Simulation summary

According to r2SCAN, Fe6Ga2B (Fm-3m) has a total magnetic moment per atom of 1.63 μ_B/atom.

According to r2SCAN+rVV10, cubic In4SnSe4 (indium tin selenide) (Pa-3) has a cell volume per atom of 28.9 Å^3/atom.

According to r2SCAN, rhombohedral intermetallic Ti3Co4Ga (R-3m) has a total magnetic moment per atom of 0.38 μ_B/atom.

According to r2SCAN, the (0001) surface of Zr5CuSn3 (P63/mcm) has a work function φ of 3.44 eV.

According to r2SCAN+rVV10, tetragonal AgBiOSe (P4/nmm) has a total magnetic moment per atom of 0.00 μ_B/atom.

At the r2SCAN level, a (100) slab of monoclinic Cu2ZrTe3 (copper zirconium telluride) (C2/m) shows a surface energy σ of 0.25 J/m2.

According to r2SCAN, the (101) surface of Sr2Cu3Sn5 (Ibam) has a work function φ of 3.89 eV.

According to HSE06, Ca3Al3NbSi2O14 (P321) has an electron Fermi-surface complexity factor calculated with the HSE06 hybrid functional of 2.9, a me* (HSE06, lightest direction) of 1.21 m_e, a HSE06 minimum direct CB1–CB2 splitting near the CBM of 0.07 eV, an assured electron complexity factor (HSE06) of 2.3, an assured HSE06 electron DOS effective mass of 4.63 m_e and a minimum vertical separation between the two lowest conduction bands near the CBM (HSE06, up to 5 eV) of 0.07 eV.

According to r2SCAN+rVV10, MnNiP2 (Pmc21) has a maximum local magnetic moment of 1.78 μB, a saturation magnetisation μ_0M_s of 0.00 T, a magnitude of the spin polarization at the Fermi level of 0.00 % and a lowest energy among non-FM spin configurations, referenced to FM of -46 meV per magnetic atom.

At the r2SCAN level, triclinic Sr4BiTaV6O22 (P1) (remark: the magnetic order is undecided) shows a maximum local magnetic moment of 0.61 μB, a saturation magnetisation μ_0M_s of 0.05 T and a lowest energy among non-FM spin configurations, referenced to FM of 0.0 meV per magnetic atom.

At the r2SCAN level, the (11-21) hexagonal intermetallic YMgPd surface (P-62m) shows a surface energy σ of 1.08 J/m2.

According to r2SCAN, tetragonal intermetallic SrNiSn3 (I4mm) has a total magnetic moment per atom of 0.00 μ_B/atom.

At the r2SCAN level, orthorhombic SbO(AsO4) (P2_12_12_1) shows a total magnetic moment per atom of 0.00 μ_B/atom.

At the PBEsol level, the (10-14) surface of Sc2AsSe (R-3m) shows a work function φ of 3.46 eV.

At the r2SCAN+rVV10 level, Sr5Ga2Bi (I4/mcm) shows an enthalpy of formation of -0.63 eV atom⁻¹.

At the r2SCAN level, the (110) orthorhombic intermetallic CaNi5Zn7 surface (Imm2) (NM calculation) shows a surface energy σ of 1.47 J/m2.